DFT results

DFT (PBE) gives HgInGaTe4 (space group I-4, no. 82) (under biaxial strain of +1.5% in the (001) plane) (remark: without LO-TO splitting) a highest phonon wavenumber at q = 0 (without LO–TO splitting) of 193 1/cm.

PBE+D2 gives ordered K0.25Li1.75O (space group P-43m, no. 215) a volume of 9.6 Å³ per atom.